Calculated properties

r2SCAN+rVV10 gives a surface Cu atom (bonded to 8 Cu, and to O of the adsorbate; 0.1 Å above the adsorbate-free surface's top heavy atom; one of 4 alike) beside intact adsorbed OH on Cu(100) (clean surface) (adsorption density 0.99 nm⁻²) a shortest bond length Cu-Cu of 2.47 Å, a longest bond length Cu-Cu of 2.60 Å and a bond length Cu-O (to the adsorbate) of 2.14 Å.